DFT results

amorphous In-Ga oxide (In:Ga = 1:2), Ga atom (bonded to 4 O; 2.86 Å from the defect) at an O vacancy holding one H (charge -1; as H on metal; the missing O was bonded to 3 Ga; nearest metals Ga at 1.9 Å, Ga at 2.2 Å, Ga at 2.5 Å, Ga at 2.5 Å and Ga at 2.9 Å); HSE06 on r2SCAN geometries (remark: such values missed their lab check; a learned potential made the glass; metals trap two of the electrons, and in HSE06 such forms are almost never as stable as charge +1; includes a lasting rearrangement of the glass; the sign means little, as η is near 1); ⁷¹Ga quadrupole coupling C_Q (eQV_zz/h): 19.0 MHz
cubic Y2O3, calcium–fluorine defect pair (CaY–FO), charge +1, spin 1/2, on the Y site with 6 O at a mean 2.28 Å, about C1 symmetry, nucleus: Y with 6 O at 2.16 to 2.55 Å, 2.55 Å from the atom with the most spin; r2SCAN on HSE06 geometries; site spin magnetisation (Voronoi-cell integration): -0.004 electrons
interstitial Pd inside the layer in free-standing monolayer 2H-MoSe2; HSE06 hybrid DFT (remark: the defect holds the carrier little better than the perfect sheet does; the same atoms are lower as another defect; such values missed their lab check); (-1/-2) charge transition level above the VBM: 2.32 eV; (-1/-2) charge transition level below the CBM: -0.34 eV; ε(-1/-2) vs. vacuum: -3.40 eV
bixbyite In2O3 [#206], selenium-for-oxygen substitution (SeO), N↑ − N↓ equivalent to 1 μB at q = +3 and 0 μB at q = +2, higher-lying local minimum at q = +3; r2SCAN meta-GGA (remark: it has rearranged away from the named sites; one charge is never the lowest (negative U); one charge would lose its carrier to a band; the host also self-traps holes; such energies were too low in their lab check); vertical photoionization energy for hole emission from charge state +3: 0.09 eV
Zn0.67Mg0.33O:Be (4.17 cat%), layered hexagonal structure with the layers fixed flat, zero stress, one Zn30Mg16Be2O48 special quasirandom structure (SQS); HSE06 on r2SCAN+rVV10 geometries (remark: not checked against measurements); valence-band-edge shift from the wurtzite phase, referenced to the anions: 0.25 eV; lowest unoccupied level relative to that of the wurtzite phase, aligned at the anions: 0.10 eV
diamond cubic Si [#227], selenium–fluorine defect pair (Se_Si–F_i), charge 0, spin 1/2, about Cs symmetry, nucleus: Si with 4 Si at 2.34 to 2.36 Å, 5.79 Å from the atom with the most spin, mean of 2 alike; PBEsol on HSE06 geometries (remark: probably depends on the cell's size; sensitive to the k-mesh; the isotropic part lacks core polarization); isotropic hyperfine constant a(²⁹Si): -15.9 MHz; axial component b of the ²⁹Si hyperfine tensor (A∥ = a + 2b): -0.19 MHz
initially bare TiN(100), after 5.6 exchanges per nm² of N for O, one impact of a neutral 25 eV Ar atom, impacting along the normal, in-plane distances 1.02 Å from the uppermost O and 1.35 Å from Ti 0.2 Å below the top, at 0 K, when the force on the projectile peaks; r2SCAN meta-GGA (remark: not checked against measurements; one trajectory, not a mean); potential energy change ΔE_pot from the resting slab and far-off projectile: 12.14 eV
Ti2AlN (titanium aluminum nitride) [#194], vacancy-assisted iridium migration, substitutional on the Al site, paired with V_Al; RPBE on r2SCAN geometries (remark: not checked against measurements); impurity–vacancy binding energy (positive if attractive): 0.03 eV
the transition state in the aqueous cleavage of the Si-O bond of Si(CH3)2-O in the ring Si(CH3)2O(SiH2O)3 (a cluster model of a low-k organosilicate) by water, 3 further explicit waters, in pure water, direct path with no adduct; at this point: Si-O forms, Si-O breaks and 4 H transfers; ωB97M-V/SMD//B3LYP-D4; Si–O(leaving group) Wiberg bond index: 0.36; net atomic charge of the silicon centre from intrinsic atomic orbitals: 1.64 e; net atomic charge of the leaving O from IAO population analysis: -0.99 e; Wiberg bond order of the Si–O bond being formed: 0.52
amorphous gallium-zinc oxide (1:5 Ga:Zn), O atom (bonded to 4 Zn; 3.83 Å from the defect) at interstitial H (charge -1; as a hydroxyl; nearest metals Zn at 2.3 Å, Zn at 2.5 Å, Zn at 2.8 Å, Zn at 3.0 Å and Zn at 3.4 Å); r2SCAN meta-GGA (remark: such values missed their lab check; a learned potential made the glass; metals trap two of the electrons, and in HSE06 such forms are almost never as stable as charge +1; includes a lasting rearrangement of the glass); ¹⁷O quadrupole coupling constant (C_Q): -2.10 MHz; η (EFG): 0.79
antiparallel bilayer of H-WTe2 on HfS2 in AbC CbC stacking, bottom-up stacking notation, uppercase anions, strained into a commensurate 1×1 cell; HSE06-D3(BJ) on r2SCAN+rVV10 geometries (remark: not checked against measurements; rough, as the gap is nearly or fully closed); potential step (top vacuum minus bottom vacuum): 156.3 mV
decomposition of surface-bound HCHO to surface-bound HCO and H on Mo(110) with 1.7 coadsorbed C6H6 per nm², periodic surface cell of 1.75 square nanometres; rev-vdW-DF2 (remark: this method missed its lab check on clean surfaces' barriers; any barrier to entering the layer is left out); transition-state level on the energy profile, with the gas-phase reactant as zero: -2.01 eV
baddeleyite-type HfO2, osmium-for-hafnium substitution (OsHf), charge +3, spin 1/2, about C1 symmetry, nucleus: O with 1 Os at 1.94 Å and 3 Hf at 2.27 to 2.43 Å, 1.94 Å from the atom with the most spin; PBEsol on HSE06 geometries; a_iso(¹⁷O): -2.89 MHz; ¹⁷O dipolar hyperfine coupling T (A∥ = a_iso + 2T): -15.0 MHz; ¹⁷O quadrupole coupling constant: -5.75 MHz; site spin magnetisation (Voronoi-cell integration): 0.090 electrons
α-Al2O3 with a hydroxylated (0001) facet carrying terminal OH at 5.1 nm⁻² and bridged OH at 5.1 nm⁻², C atom (bonded to H and 2 C; one of 3 alike) of intact adsorbed pyridine, adsorption density 0.73 nm⁻²; HSE06 ΔSCF on r2SCAN+rVV10 geometries (remark: a bond of the surface opens); C 1s core ionization energy (relative to the vacuum level of the surface with no adsorbate, calibrated using one experimental peak): 291.49 eV
Mg diffusion in bulk Al; r2SCAN meta-GGA (remark: this method missed its lab check); Q = E_f + Em (E_f = 0 if no defect must form): 1.44 eV
3C-SiC, gold-for-silicon substitution (AuSi), 3C polytype, charge -2, spin 1/2, about Cs symmetry, nucleus: Si with 4 C at 1.82 to 1.90 Å, 1.82 Å from the atom with the most spin; r2SCAN on HSE06 geometries; site spin magnetisation (Voronoi-cell integration): 0.000 electrons